Simulation summary

Within r2SCAN, Li4CaMgO4 [P-3m1, No. 164] is found to have a mass per unit volume of 2.77 g/cm3, an energy relative to the most stable decomposition products of 43 meV per atom and an E_coh of 4.53 eV/atom.
HgIn2SiTe4 [I-42m] was studied in r2SCAN+rVV10, where its mass per unit volume equals 6.58 g/cm3, its E_coh equals 2.77 eV/atom and its N(E_F) equals 0.042 per eV per atom.
CoMnTi2O6 [P1, No. 1] was studied in r2SCAN+U, where its mass per unit volume equals 4.76 g/cm3.
Within r2SCAN, CoCr5S8 [I-4m2, No. 119] is found to have a mass per unit volume of 3.85 g/cm3 and an E_coh of 4.23 eV/atom.
Ca2Rh3Be [R-3m, No. 166] was studied in r2SCAN, where its mass per unit volume equals 6.64 g/cm3, its energy relative to the most stable decomposition products equals 43 meV per atom, its E_coh equals 4.48 eV/atom and its N(E_F) equals 0.47 per eV per atom.
Na2(N3)Br [P21/c, No. 14] was studied in r2SCAN+rVV10, where its mass per unit volume equals 2.59 g/cm3, its energy relative to the most stable decomposition products equals 40 meV per atom and its E_coh equals 3.70 eV/atom.
In experiments on VO (cubic, defect NaCl type, Fm-3m), the density is 5.76 g/cm³. Within r2SCAN+U+rVV10, vanadium monoxide [P-6m2, No. 187] is found to have a mass per unit volume of 5.58 g/cm3 and an energy relative to the most stable decomposition products of 34 meV per atom.
KBa2Cd3Pb3 [P63/mcm, No. 193] was studied in r2SCAN, where its mass per unit volume equals 6.68 g/cm3, its energy relative to the most stable decomposition products equals 48 meV per atom, its E_coh equals 2.29 eV/atom and its N(E_F) equals 0.53 per eV per atom.